Simulation summary

NaBi3O4Br2 in Amm2
functional: HLE16
calculated largest energy gap near the Fermi level: 3.215 eV
calculated gap between the highest occupied and lowest unoccupied levels: 3.215 eV

osmium tetrachloride in Cmmm, bismuth incorporated on the osmium sublattice (Bi_{Os}), substituted fraction x = 1/6
functional: HSE06+D3(BJ)
remark: doubtful
calculated largest energy gap near the Fermi level: 0.541 eV